Computed values

PBEsol with a finer k-mesh on r²SCAN+rVV10 geometries run on short-circuited W(110)/Hf0.5Zr0.5O2(001)/W(110) capacitor with a polar Pca2_1 film, N = 8 cation planes, ordered alloy, bcc W strained to the film, abrupt monodomain model, polarization counted from cubic fluorite, pointing away from the bottom interface, one added H between cation planes 3 and 4 counted up from the bottom, one per 79 Å², neutral supercell (remark: not checked against measurements) finished: formation energy of the added H (relative to H2 at 0 K, uncorrected) = 0.89 eV
LAK on r²SCAN geometries run on amorphous indium gallium zinc oxide with an atomic ratio of In:Ga:Zn = 2:1:3, O atom (bonded to 2 In, 1 Ga and 1 Zn; 3.83 Å from the defect) at interstitial H (charge -1; as a hydroxyl; nearest metals Ga at 2.3 Å, In at 2.7 Å, Zn at 2.7 Å, In at 2.9 Å and In at 3.0 Å) (remark: such values missed their lab check; a learned potential made the glass; the structure isn't a minimum in HSE06; it may ionize in a larger cell; metals trap two of the electrons, and in HSE06 such forms are almost never as stable as charge +1) finished: quadrupole coupling C_Q of ¹⁷O = -2.26 MHz
DFT (LDA) run on rock-salt Zn0.67Mg0.33O with 2.08% Si substitution and 2.08% compensating cation vacancies (both per cation site), stress-free, Zn30Mg16SiO48 SQS supercell, one configuration (remark: not checked against measurements) finished: lattice constant a = 4.188 Å
r²SCAN on r²SCAN+rVV10 geometries run on glassy LaAlO3, one H2 molecule (remark: not checked against measurements; a learned potential made the glass; in some cells a lower site may be missing, or a structure isn't fully relaxed) finished: solution energy at the lowest site (from the free gas, negative if bound, median over 5 cells) = 0.11 eV
DFT-r2SCAN run on HfN in Fm-3m, Sn migration by the vacancy mechanism, on Hf's site, paired with a vacancy of Hf finished: Bader charge of Sn (in the lowest state) = 1.97 e, magnetic moment of Sn (in the lowest state) = 0 μB, relaxation volume (in the lowest state) = 0.0 Å³, shortest Sn-N distance (in the lowest state) = 2.16 Å
HSE06 on r²SCAN geometries run on non-crystalline Ga2O3, O atom (bonded to 3 Ga; 3.57 Å from the defect) at an O vacancy holding one H (charge -1; as H on metal; the missing O was bonded to 3 Ga; nearest metals Ga at 1.9 Å, Ga at 2.0 Å, Ga at 2.2 Å, Ga at 3.0 Å and Ga at 3.2 Å) (remark: such values missed their lab check; a learned potential made the glass; metals trap two of the electrons) finished: quadrupole coupling C_Q of ¹⁷O = 4.99 MHz
ωB97X-D3(BJ) run on the reactant complex of the gas-phase protolysis RuCl4 + HCOOH → Ru(HCOO)Cl3 + HCl, singlet finished: Ru-Cl distance (bond that the reaction breaks) = 2.20 Å, Ru-Cl Mayer bond order (bond that the reaction breaks) = 0.98, H-O distance (bond that the reaction breaks) = 0.98 Å, H-O Mayer bond order (bond that the reaction breaks) = 0.90, Ru-O distance (bond that the reaction forms) = 2.22 Å, Ru-O Mayer bond order (bond that the reaction forms) = 0.28
RPBE//rev-vdW-DF2 run on Langmuir–Hinshelwood step MoCl4* + Al* → MoCl3* + AlCl* on the (110) surface of Mo precovered with 14.3 Al per nm², in-plane cell area 1.12 nm² (remark: it may split as it lands; the barrier may be too low, as DFT didn't follow the whole path) finished: activation barrier from the separately adsorbed reactants = 0.50 eV
DFT-r2SCAN run on amorphous Ga-Zn oxide (Ga:Zn = 1:5), O atom (bonded to 4 Zn; 3.21 Å from the defect) at an O vacancy holding one H (charge -1; as H on metal; the missing O was bonded to 1 Ga and 2 Zn; nearest metals Ga at 1.5 Å, Zn at 1.5 Å, Zn at 1.9 Å, Zn at 3.1 Å and Zn at 3.2 Å) (remark: not checked against measurements; a learned potential made the glass; it may ionize in a larger cell; metals trap two of the electrons, and in HSE06 such forms are almost never as stable as charge +1; without the cell's charged background, about 0.2 eV higher per unit of positive charge; with the core hole its sign may differ) finished: initial-state O 1s binding-energy shift (relative to its element's mean in the defect-free film) = -0.29 eV, initial-state O 1s binding-energy shift (relative to the same atom without the defect) = -0.03 eV
HSE06 ΔSCF on r²SCAN+rVV10 geometries run on hydroxylated α-cristobalite SiO2(101) (single silanols, 4.9 OH/nm²), Mg atom (in C7H9MgO3; bonded to C, and to 3 O of the surface) of the adsorbed product of the step O-Mg(EtCp)* + O3 → O-Mg(EtCpO3)* (earlier: Mg(EtCp)2 binds at O-H and loses EtCp as EtCpH), adsorbed at a surface density of 0.61 × 10¹⁴ per cm² (remark: its lab check passed, but had no case like this; its calibration, in a metal, may not carry over; the product may have lower forms) finished: core-level Mg 2p3/2 binding energy (from the vacuum level of the adsorbate-free surface, calibrated to one measured line) = 56.20 eV
DD-r²SCAN run on quartz-type GeO2, nearest-neighbor N_O–N_O pair, most favourable atomic arrangement for each defect charge (remark: not checked against measurements) finished: transition level above valence band (+1/0) = 4.34 eV, pressure coefficient of the transition level's height above the valence band (+1/0) = 21 meV/GPa, pressure coefficient of the transition level's depth below the conduction band (+1/0) = 26 meV/GPa
DFT-r2SCAN run on amorphous indium gallium zinc oxide with an atomic ratio of In:Ga:Zn = 1:3:2, O atom (neighbours Ga at 1.86 Å (which has 4 O), Ga at 1.92 Å (4 O), In at 2.12 Å (5 O); 2.67 Å from the defect) at an O vacancy holding one H (charge +1; as H on metal; the missing O was bonded to 2 In, 1 Ga and 1 Zn; nearest metals In at 2.0 Å, Zn at 2.1 Å, In at 2.4 Å, Ga at 3.0 Å and Ga at 3.3 Å) (remark: not checked against measurements; a learned potential made the glass; without the cell's charged background, about 0.2 eV higher per unit of positive charge; with the core hole its sign may differ) finished: initial-state O 1s binding-energy shift (relative to its element's mean in the defect-free film) = 0.79 eV, initial-state O 1s binding-energy shift (relative to the same atom without the defect) = 0.58 eV
r²SCAN-D4//ωB97X-D3(BJ) run on product complex of the gas-phase ligand exchange Ir(hfac)(CO)2 + SiH3N(CH3)2 → Ir(N(CH3)2)(CO)2 + SiH3OC(CF3)(CHC(CF3)(O)), singlet; hfac: hexafluoroacetylacetonate (remark: not checked against measurements) finished: enthalpy at 298 K relative to the separated reactants = -24.2 kJ/mol
DFT-PBEsol run on rock salt AlN with Zn on 12.5% of the cation sites and Ge on 12.5% of the cation sites, stress-free, one quasi-random Al36Zn6Ge6N48 cell (remark: the same calculation in HSE06 missed its lab check) finished: calculated band gap (counting any defect levels) = 1.74 eV
DLPNO-CCSD(T)/CBS//B3LYP-D4 plus ωB97M-V/SMD solvation run on F⁻-induced Si–O bond scission in the SiO2 model cluster Si(OH)2F-OSiH3 in water, 4 additional explicit H₂O, etchant at 1 mol L⁻¹, associative reaction path (remark: this method missed its lab check) finished: Gibbs energy barrier at 25 °C (largest rise from the reactants or any minimum reached first) = 61.9 kJ/mol, log10 of the Eyring rate per bond in s⁻¹ (25 °C, 1 mol/L of etchant) = 1.9
r²SCAN+rVV10 run on 2H-WS2 (P63/mmc) with Sn on 4.17% of the W sites (7.7×10²⁰ cm⁻³), bulk layered crystal, periodic array of neutral dopants, at the undoped r2SCAN+rVV10 lattice, site symmetry -6m2 (remark: not checked against measurements) finished: mean nearest-neighbor distance of Sn = 2.534 Å, displacement of Sn from the lattice site = 0.00 Å, mean nearest-neighbor distance of the replaced atom in the undoped host = 2.409 Å
DFT-HSE06 run on P21/c monoclinic phase of HfO2 with Tb dopants at 6.25% of cation sites and charge-neutralizing O vacancies at 1.56% of sites, stress-free, Hf30Tb2O63 SQS supercell, one configuration finished: mean static permittivity (at fixed strain) = 16.8, lowest principal static permittivity (at fixed strain) = 14.5, middle principal static permittivity (at fixed strain) = 17.2, highest principal static permittivity (at fixed strain) = 18.8
HSE06 on r²SCAN geometries run on Si in Fd-3m, cubic, substitutional O on the Si site at the 90° Shockley partial dislocation, Burgers vector 1/6⟨112⟩, line along ⟨110⟩, glide plane (111), core structure: glide set, with the single-period reconstruction, one defect per 15.4 Å of line (remark: the same calculation in r2SCAN missed its lab check) finished: binding energy to the dislocation (positive if they attract, charge 0) = 2.66 eV
ωB97M-V//ωB97X-D3(BJ) run on reactant complex of the gas-phase ligand exchange TiCpCl3 + Al(CH3)3 → Ti(CH3)Cl3 + Al(CH3)2Cp, singlet state (remark: not checked against measurements) finished: enthalpy at 298 K relative to the separated reactants = -39.4 kJ/mol
DFT-r2SCAN run on amorphous InGaO_x (In/Ga = 1/2), O atom (bonded to 1 In and 2 Ga; 3.13 Å from the defect) at an O vacancy (charge +2; the missing O was bonded to 3 In and 1 Ga; nearest metals Ga at 2.3 Å, In at 2.3 Å, In at 2.4 Å, In at 2.7 Å and Ga at 2.9 Å) (remark: such values missed their lab check; a learned potential made the glass) finished: quadrupole coupling C_Q of ¹⁷O = -3.13 MHz, field-gradient asymmetry η = 0.79
harmonic transition-state theory on RPBE//rev-vdW-DF2 run on reaction AlH(dmap)* → AlH* + dmap* on Al/Cu-terminated η2-CuAl(001) (axes b < c < a), dmap: 1-dimethylamino-2-propoxide finished: log10 of the forward rate constant in s⁻¹ (200 °C) = -1.5, log10 of the forward rate constant in s⁻¹ (300 °C) = 1.0, log10 of the forward rate constant in s⁻¹ (400 °C) = 2.8, log10 of the backward rate constant in s⁻¹ (300 °C, per site at unit coverages) = 5.1
DFT-HSE06 run on amorphous Al2O3 layer on beta-Ga2O3(-201), Ga atom (bonded to 1 H at 1.75 Å and 3 O at 1.79 to 1.83 Å; bonded to the added H; 0.5 Å into the β-Ga2O3 from the interface) at an O vacancy with added 2 H (charge +2; 2.4 Å into the β-Ga2O3 from the interface) in a stack (remark: one small model of the interface; the glass has partly ordered) finished: intrinsic-atomic-orbital (IAO) charge of Ga (ground state) = 1.07 e
ωB97M-V//ωB97X-D3(BJ) run on metathesis reaction RuH2(O)F2 + SiH4 → RuH3(O)F + SiH3F in the gas phase (remark: not checked against measurements; a species has a lower, rearranged form) finished: activation enthalpy at 298 K (from separated reactants, singlet path) = 30.7 kJ/mol
r²SCAN-D4/SMD//B3LYP-D4 run on Si-N bond breaking in silicon nitride (modeled by the cluster Si(NH2)(OH)2-NHSiH3) by an aqueous etchant of HF plus HCl, 3 additional explicit water molecules, 1 M preassociated etchant, associative pathway (remark: this method missed its lab check; no saddle was found, so a constrained structure stands in for it) finished: Gibbs energy of the third transition state relative to the separated reactants (Si-N breaks, 25 °C) = -62.4 kJ/mol
r²SCAN with semicore states run on amorphous InZnO_x (In/Zn = 5/1), 60 In atoms, defect-free quenched configuration #5 (remark: such values missed their lab check, which had only other elements; a learned potential made the glass) finished: mean size of the quadrupole coupling C_Q of ¹¹⁵In (over all) = 221 MHz, mean size of the quadrupole coupling C_Q of ¹¹⁵In (over the 26 bonded to 5 O) = 235 MHz, mean size of the quadrupole coupling C_Q of ¹¹⁵In (over the 32 bonded to 6 O) = 201 MHz
DFT-PBEsol run on Cl grain-boundary diffusion in fcc Ir along the Σ5 (210)[001] symmetric tilt boundary (remark: the same calculation in r2SCAN missed its lab check) finished: activation energy including any defect formation (along [001]) = 1.66 eV, activation energy including any defect formation (along [1-20]) = 2.57 eV, activation energy in the easiest direction minus the bulk's = -1.81 eV, activation energy in the easiest direction minus the bulk's, plus the segregation energy = -3.66 eV
r²SCAN+rVV10 run on AlN(10-10) (clean surface), etch step SF4(g) → 2 F (each on 1 Al) + SF2 (on 1 N), with the surface's Al-N formed, and Al-N parted (SF4 breaking its S-F bond), simulation cell of 0.93 nm² (remark: crowded by its periodic images) finished: zero-point correction to the reaction energy (from the separated reactants to the product) = 0.01 eV
PBEsol ΔSCF on r²SCAN+rVV10 geometries run on hydroxylated m-HfO2(-111) with terminal and bridging OH coverages of 2.3 and 2.3 nm⁻², surface O atom (bonded to 2 Hf, and to Ga of the adsorbate; 0.7 Å below the adsorbate-free surface's top heavy atom) beside the adsorbed product of the step O-H* + GaEt3 → O-GaEt2* + C2H6, adsorbed at a surface density of 0.76 × 10¹⁴ per cm² (remark: its lab check passed, but had no case like this; the product may have lower forms) finished: core-level O 1s binding energy (from the vacuum level of the adsorbate-free surface, calibrated to one measured line) = 535.14 eV, core-level O 1s binding-energy shift (relative to the substrate's own line) = -0.20 eV
ωB97M-V/SMD//B3LYP-D4 run on the aqueous cleavage of the Si-N bond of SiF3-N(SiH3)2 (a cluster model of silicon nitride) by OH⁻, 4 further explicit waters, etchant at 1 mol/L, associative path (remark: this method missed its lab check; a structure keeps a stray imaginary mode) finished: Gibbs energy of the first intermediate relative to the separated reactants (adduct, 25 °C) = -0.5 kJ/mol
DFT-HSE06 run on zinc-blende GaAs in F-43m, cubic, nearest-neighbor Ga_As–N_As pair, charge -1, spin 1/2, about C1 symmetry, nucleus: N with 4 Ga at 2.03 to 2.07 Å, part of the defect, 3.96 Å from the atom with the most spin finished: principal ¹⁴N hyperfine value (smallest in size) = -0.82 MHz, principal ¹⁴N hyperfine value (middle in size) = -1.11 MHz, principal ¹⁴N hyperfine value (largest in size) = -1.41 MHz, core-polarization part of the isotropic ¹⁴N hyperfine coupling = 0.06 MHz
rev-vdW-DF2 run on the reaction CH3OH* → CH3O* + H* on Al/Ru-terminated RuAl(110) (remark: not checked against measurements) finished: reaction energy (each species adsorbed separately) = -0.98 eV
HSE06 ΔSCF run on SiO2 on the polar faces of GaN, Si atom (bonded to 3 O at 1.58 to 1.60 Å and 1 F at 1.68 Å; bonded to the added F; 2.0 Å into the amorphous SiO2 from the interface at the Ga face (0001) of GaN) at an O vacancy with added F (charge 0; spin moment 1 μB; 1.0 Å into the amorphous SiO2 from the interface at the Ga face (0001) of GaN) in a stack (remark: atoms' shifts narrowly missed their lab check; one small model of the interface; the mean of any spin-split line; the frozen core made Si's shifts 12% too large in test molecules) finished: core-level Si 2p binding-energy shift (relative to the mean line inside the amorphous SiO2 without the defect) = 0.24 eV